Task: estimate the AM05 result for Sr2Ca2Bi2S (No. 139) (-4.5% uniaxial deformation along [001], cell otherwise fixed).
Answer: calculated band gap 0.35 eV

Q: What does HSE12 give for VFeBi (P63/mmc) (remark: doubtful: the cell isn't fully relaxed)?
A: The atomic volume is 19.4 Å³/atom.

Q: What does Stillinger-Weber (force field) give for Cd3Zn3SeTe5 (No. 156) (+3% uniaxial deformation along [0001], cell otherwise fixed)?
A: The E(ε) − E(0) is 7.089 meV atom⁻¹ and the σ (uniaxial, tension positive) is 2.506 GPa.

Task: estimate the PET-OMat-S (machine-learned potential) result for RbNaMg2P2 (No. 99).
Answer: elastic stiffness coefficient c44 7.95 GPa, νH 0.227, longitudinal sound velocity vl (polycrystalline) 3.866 km s⁻¹, transverse elastic wave velocity in the polycrystal 2.297 km s⁻¹ and elastic Debye temperature θD 257.1 K